{"formula": "Li2IrH", "sg": "Immm", "xc": "r2SCAN", "magnetization M [Bohr magnetons per atom]": 0.00}
{"formula": "Rb2ZnGeO4", "sg": "Pc", "xc": "r2SCAN", "magnetization M [Bohr magnetons per atom]": 0.00}
{"formula": "InRhO₃ perovskite", "xc": "r2SCAN", "magnetization M [Bohr magnetons per atom]": 0.00}
{"formula": "orthorhombic BiSbSe₃", "sg": "Pmn2₁", "xc": "r²SCAN+D4", "magnetization M [Bohr magnetons per atom]": 0.00}
{"formula": "YMgAl", "sg": "P-62m", "xc": "r2SCAN", "magnetization M [Bohr magnetons per atom]": 0.00}
{"formula": "ScRhP", "sg": "P-62m", "xc": "r2SCAN", "magnetization M [Bohr magnetons per atom]": 0.00}
{"formula": "δ-Pd₂Al₃", "xc": "rev-vdW-DF2", "magnetization M [Bohr magnetons per atom]": 0.00}
{"formula": "trigonal Li₂TiCl₆", "sg": "P3̄1m", "xc": "r2SCAN", "magnetization M [Bohr magnetons per atom]": 0.00}